Computed values

DFT (r2SCAN) predicts that an O atom (bonded to 1 In and 2 Ga; 2.58 Å from the defect) at an O vacancy holding two H (charge 0; as two H on metals; the missing O was bonded to 2 In, 1 Ga and 1 Zn; nearest metals In at 2.0 Å, Ga at 2.3 Å, Zn at 2.6 Å, In at 2.6 Å and Zn at 3.5 Å) in amorphous InGaZnO4 of low density (4.75 g/cm³) (remark: not checked against measurements; a learned potential made the glass; includes a lasting rearrangement of the glass; with the core hole its sign may differ) has an O 1s XPS binding energy shift (initial-state approximation) referenced to the mean of all O sites in the defect-free film of 0.29 eV and an initial-state O 1s core-level binding energy shift relative to the same atom in the defect-free structure of 0.29 eV.
DFT (r2SCAN) gives an O atom (bonded to 2 In and 2 Ga; 3.16 Å from the defect) at an O vacancy (charge 0; the missing O was bonded to 1 In and 2 Ga; nearest metals In at 1.7 Å, Ga at 1.8 Å, Ga at 2.6 Å, Ga at 3.1 Å and In at 3.8 Å) in amorphous multicomponent oxide with In, Ga and Zn cations in a mole ratio of 3:2:1 (remark: not checked against measurements; a learned potential made the glass; with the core hole its sign may differ) an O 1s XPS binding energy shift (initial-state approximation) referenced to the mean of all O sites in the defect-free film of -0.32 eV and an initial-state O 1s core-level binding energy shift relative to the same atom in the defect-free structure of -0.17 eV.
DFT (r2SCAN) predicts that an O atom (bonded to 1 In and 2 Ga; 2.75 Å from the defect) at interstitial H (charge -1; as a hydroxyl; nearest metals Ga at 2.4 Å, In at 2.6 Å, Ga at 2.7 Å, Ga at 2.8 Å and Ga at 3.1 Å) in amorphous ternary oxide containing indium and gallium in a mole ratio of 1 to 2 (remark: not checked against measurements; a learned potential made the glass; metals trap two of the electrons, and in HSE06 such forms are almost never as stable as charge +1; includes a lasting rearrangement of the glass; without the cell's charged background, about 0.2 eV higher per unit of positive charge; with the core hole its sign may differ) has an O 1s XPS binding energy shift (initial-state approximation) referenced to the mean of all O sites in the defect-free film of -0.32 eV and an initial-state O 1s core-level binding energy shift relative to the same atom in the defect-free structure of -0.43 eV.
DFT (r2SCAN) predicts that an O atom (bonded to 2 In and 1 Ga; 3.01 Å from the defect) at interstitial H (charge -1; as H on metal; nearest metals Zn at 1.8 Å, In at 2.0 Å, Zn at 2.0 Å, Ga at 3.1 Å and Zn at 3.6 Å) in amorphous In-Ga-Zn oxide (In:Ga:Zn = 1:3:2) (remark: not checked against measurements; a learned potential made the glass; usually not the lowest form at this charge; includes a lasting rearrangement of the glass; without the cell's charged background, about 0.2 eV higher per unit of positive charge; with the core hole its sign may differ) has an O 1s XPS binding energy shift (initial-state approximation) referenced to the mean of all O sites in the defect-free film of 0.13 eV and an initial-state O 1s core-level binding energy shift relative to the same atom in the defect-free structure of 0.11 eV.
DFT (r2SCAN) gives an O atom (neighbours In at 2.09 Å (which has 4 O), In at 2.10 Å (5 O), Ga at 2.10 Å (5 O), In at 2.15 Å (6 O); 2.67 Å from the defect) at an O vacancy with one H 2.2 Å away (charge -1; as H on metal; the missing O was bonded to 4 In; the metals nearest to the vacant site are In at 1.8 Å, In at 2.0 Å, In at 2.4 Å, In at 2.6 Å and In at 3.7 Å) in amorphous multicomponent oxide with In, Ga and Zn cations in a mole ratio of 3:1:1 (remark: not checked against measurements; a learned potential made the glass; it may ionize in a larger cell; metals trap two of the electrons, and in HSE06 such forms are almost never as stable as charge +1; without the cell's charged background, about 0.2 eV higher per unit of positive charge; with the core hole its sign may differ) an O 1s XPS binding energy shift (initial-state approximation) referenced to the mean of all O sites in the defect-free film of -0.22 eV and an initial-state O 1s core-level binding energy shift relative to the same atom in the defect-free structure of -0.37 eV.
DFT (r2SCAN) gives an O atom (bonded to 1 In and 2 Ga; 2.98 Å from the defect) at interstitial H (charge -1; as H on metal; nearest metals Ga at 1.5 Å, Ga at 2.6 Å, Ga at 2.7 Å, In at 2.8 Å and Ga at 3.1 Å) in amorphous ternary oxide containing indium and gallium in a mole ratio of 1 to 5 (remark: not checked against measurements; a learned potential made the glass; usually not the lowest form at this charge; includes a lasting rearrangement of the glass; without the cell's charged background, about 0.2 eV higher per unit of positive charge; with the core hole its sign may differ) an O 1s XPS binding energy shift (initial-state approximation) referenced to the mean of all O sites in the defect-free film of -0.21 eV and an initial-state O 1s core-level binding energy shift relative to the same atom in the defect-free structure of -0.40 eV.
DFT (r2SCAN) predicts that an O atom (bonded to 2 In and 1 Ga; 3.61 Å from the defect) at interstitial H (charge -1; as H on metal; nearest metals In at 1.9 Å, In at 2.0 Å, In at 2.3 Å, Ga at 3.2 Å and In at 3.3 Å) in amorphous ternary oxide containing indium and gallium in a mole ratio of 2 to 1 (remark: not checked against measurements; a learned potential made the glass; usually not the lowest form at this charge; without the cell's charged background, about 0.2 eV higher per unit of positive charge; with the core hole its sign may differ) has an O 1s XPS binding energy shift (initial-state approximation) referenced to the mean of all O sites in the defect-free film of -0.31 eV and an initial-state O 1s core-level binding energy shift relative to the same atom in the defect-free structure of -0.11 eV.
DFT (r2SCAN) gives an O atom (bonded to 4 In; 3.32 Å from the defect) at an O vacancy holding one H (charge +1; as H on metal; the missing O was bonded to 3 In; nearest metals In at 2.0 Å, In at 2.0 Å, In at 2.2 Å, Zn at 3.3 Å and In at 3.6 Å) in amorphous ternary oxide containing indium and zinc in a mole ratio of 5 to 1 (remark: not checked against measurements; a learned potential made the glass; without the cell's charged background, about 0.2 eV higher per unit of positive charge; with the core hole its sign may differ) an O 1s XPS binding energy shift (initial-state approximation) referenced to the mean of all O sites in the defect-free film of 0.26 eV and an initial-state O 1s core-level binding energy shift relative to the same atom in the defect-free structure of 0.06 eV.
DFT (r2SCAN) predicts that an O atom (bonded to 2 In, 1 Ga and 1 Zn; to 2 In and 1 Ga without the defect; 3.72 Å from the defect) at interstitial H (charge +1; as a hydroxyl; nearest metals Ga at 2.4 Å, Ga at 2.5 Å, Ga at 2.6 Å, In at 2.8 Å and Zn at 2.8 Å) in amorphous multicomponent oxide with In, Ga and Zn cations in a mole ratio of 2:3:1 (remark: not checked against measurements; a learned potential made the glass; without the cell's charged background, about 0.2 eV higher per unit of positive charge; with the core hole its sign may differ) has an O 1s XPS binding energy shift (initial-state approximation) referenced to the mean of all O sites in the defect-free film of -0.35 eV and an initial-state O 1s core-level binding energy shift relative to the same atom in the defect-free structure of 0.34 eV.
DFT (r2SCAN) predicts that an O atom (bonded to 3 In; 3.34 Å from the defect) at interstitial H (charge -1; as H on metal; nearest metals In at 1.8 Å, In at 2.8 Å, Zn at 2.9 Å, Ga at 3.2 Å and In at 3.2 Å) in amorphous multicomponent oxide with In, Ga and Zn cations in a mole ratio of 10:1:1 (remark: not checked against measurements; a learned potential made the glass; usually not the lowest form at this charge; includes a lasting rearrangement of the glass; without the cell's charged background, about 0.2 eV higher per unit of positive charge; with the core hole its sign may differ) has an O 1s XPS binding energy shift (initial-state approximation) referenced to the mean of all O sites in the defect-free film of -0.01 eV and an initial-state O 1s core-level binding energy shift relative to the same atom in the defect-free structure of -0.18 eV.
DFT (r2SCAN) gives an O atom (bonded to 1 In, 1 Ga and 1 Zn; 3.98 Å from the defect) at an O vacancy holding one H (charge -1; as H on metal; the missing O was bonded to 1 In, 1 Ga and 2 Zn; nearest metals In at 1.7 Å, Zn at 2.1 Å, Zn at 2.2 Å, Ga at 2.6 Å and Ga at 3.5 Å) in amorphous multicomponent oxide with In, Ga and Zn cations in a mole ratio of 1:1:2 (remark: not checked against measurements; a learned potential made the glass; metals trap two of the electrons, and in HSE06 such forms are almost never as stable as charge +1; without the cell's charged background, about 0.2 eV higher per unit of positive charge; with the core hole its sign may differ) an O 1s XPS binding energy shift (initial-state approximation) referenced to the mean of all O sites in the defect-free film of 0.14 eV and an initial-state O 1s core-level binding energy shift relative to the same atom in the defect-free structure of 0.05 eV.
DFT (r2SCAN) gives an O atom (bonded to 2 Ga and 1 Zn; 2.22 Å from the defect) at an O vacancy (charge +2; the missing O was bonded to 2 Ga and 2 Zn; nearest metals Ga at 1.8 Å, Ga at 2.0 Å, Zn at 2.1 Å, Zn at 2.6 Å and Zn at 3.4 Å) in amorphous Ga-Zn oxide (Ga:Zn = 1:1) (remark: not checked against measurements; a learned potential made the glass; without the cell's charged background, about 0.2 eV higher per unit of positive charge; with the core hole its sign may differ) an O 1s XPS binding energy shift (initial-state approximation) referenced to the mean of all O sites in the defect-free film of 0.36 eV and an initial-state O 1s core-level binding energy shift relative to the same atom in the defect-free structure of 0.70 eV.
DFT (r2SCAN) gives an O atom (bonded to 3 Ga; 3.13 Å from the defect) at an O vacancy (charge 0; the missing O was bonded to 1 In, 1 Ga and 1 Zn; nearest metals In at 1.3 Å, Ga at 1.7 Å, Zn at 3.2 Å, In at 3.4 Å and Zn at 3.5 Å) in amorphous multicomponent oxide with In, Ga and Zn cations in a mole ratio of 1:2:1 (remark: not checked against measurements; a learned potential made the glass; includes a lasting rearrangement of the glass; with the core hole its sign may differ) an O 1s XPS binding energy shift (initial-state approximation) referenced to the mean of all O sites in the defect-free film of 0.10 eV and an initial-state O 1s core-level binding energy shift relative to the same atom in the defect-free structure of -0.10 eV.
DFT (r2SCAN) predicts that an O atom (bonded to 1 Ga and 2 Zn; to 2 Ga and 2 Zn without the defect; 3.01 Å from the defect) at an O vacancy holding two H (charge 0; as two H on metals; the missing O was bonded to 1 In, 1 Ga and 2 Zn; nearest metals Zn at 1.9 Å, Zn at 2.0 Å, In at 2.2 Å, Ga at 2.3 Å and Ga at 3.6 Å) in amorphous In-Ga-Zn oxide (In:Ga:Zn = 1:4:1) (remark: not checked against measurements; a learned potential made the glass; includes a lasting rearrangement of the glass; with the core hole its sign may differ) has an O 1s XPS binding energy shift (initial-state approximation) referenced to the mean of all O sites in the defect-free film of -0.19 eV and an initial-state O 1s core-level binding energy shift relative to the same atom in the defect-free structure of 0.05 eV.
DFT (r2SCAN) gives an O atom (bonded to 4 In; 2.83 Å from the defect) at an O vacancy holding one H (charge +1; as H on metal; the missing O was bonded to 4 In; nearest metals In at 2.2 Å, In at 2.3 Å, In at 2.3 Å, In at 2.4 Å and In at 3.6 Å) in amorphous ternary oxide containing indium and gallium in a mole ratio of 3 to 1 (remark: not checked against measurements; a learned potential made the glass; without the cell's charged background, about 0.2 eV higher per unit of positive charge; with the core hole its sign may differ) an O 1s XPS binding energy shift (initial-state approximation) referenced to the mean of all O sites in the defect-free film of 0.48 eV and an initial-state O 1s core-level binding energy shift relative to the same atom in the defect-free structure of 0.19 eV.
DFT (r2SCAN) predicts that an O atom (bonded to 2 In and 2 Ga; 2.11 Å from the defect) at an O vacancy (charge +2; the missing O was bonded to 3 In and 1 Ga; nearest metals In at 2.0 Å, In at 2.1 Å, Ga at 2.3 Å, In at 2.5 Å and Ga at 3.3 Å) in amorphous ternary oxide containing indium and gallium in a mole ratio of 1 to 1 (remark: not checked against measurements; a learned potential made the glass; without the cell's charged background, about 0.2 eV higher per unit of positive charge; with the core hole its sign may differ) has an O 1s XPS binding energy shift (initial-state approximation) referenced to the mean of all O sites in the defect-free film of 0.64 eV and an initial-state O 1s core-level binding energy shift relative to the same atom in the defect-free structure of 0.69 eV.